r2SCAN predicts that SrCu5As2 (Immm) has a partial DOS of Sr 4d states at E_F per eV and Sr atom of 0.32, a partial DOS of Cu 3d states at E_F per eV and Cu atom of 0.12, a partial DOS of As 4s states at E_F per eV and As atom of 0.026 and a partial DOS of As 4p states at E_F per eV and As atom of 0.42. r2SCAN gives YTi2Sn (Cmcm) a partial DOS of Y 4d states at E_F per eV and Y atom of 0.65, a partial DOS of Ti 3d states at E_F per eV and Ti atom of 0.47, a partial DOS of Sn 5s states at E_F per eV and Sn atom of 0.004 and a partial DOS of Sn 5p states at E_F per eV and Sn atom of 0.16. r2SCAN predicts that ZrIrPdIn (F-43m) has a partial DOS of Zr 4d states at E_F per eV and Zr atom of 0.62, a partial DOS of Ir 5d states at E_F per eV and Ir atom of 0.60, a partial DOS of Pd 4d states at E_F per eV and Pd atom of 0.35, a partial DOS of In 5s states at E_F per eV and In atom of 0.044 and a partial DOS of In 5p states at E_F per eV and In atom of 0.44. r2SCAN predicts that Ti5NbC5 (C2/m) has a partial DOS of Ti 3d states at E_F per eV and Ti atom of 0.58, a partial DOS of Nb 4d states at E_F per eV and Nb atom of 0.23 and a partial DOS of C 2p states at E_F per eV and C atom of 0.11. r2SCAN gives Sc4SiSb (C2/c) a partial DOS of Sc 3d states at E_F per eV and Sc atom of 0.95, a partial DOS of Si 3p states at E_F per eV and Si atom of 0.11, a partial DOS of Sb 5s states at E_F per eV and Sb atom of 0.010 and a partial DOS of Sb 5p states at E_F per eV and Sb atom of 0.095. r2SCAN gives Zr3Ag5 (P4/mmm) a partial DOS of Zr 4d states at E_F per eV and Zr atom of 0.81 and a partial DOS of Ag 4d states at E_F per eV and Ag atom of 0.029. r2SCAN predicts that YNiRu2C (P4/mmm) has a partial DOS of Y 4d states at E_F per eV and Y atom of 0.049, a partial DOS of Ni 3d states at E_F per eV and Ni atom of 0.37, a partial DOS of Ru 4d states at E_F per eV and Ru atom of 0.48 and a partial DOS of C 2p states at E_F per eV and C atom of 0.087. r2SCAN predicts that Sr8Pd2Pt (C2/m) has a partial DOS of Sr 4d states at E_F per eV and Sr atom of 0.47, a partial DOS of Pd 4d states at E_F per eV and Pd atom of 0.055 and a partial DOS of Pt 5d states at E_F per eV and Pt atom of 0.047.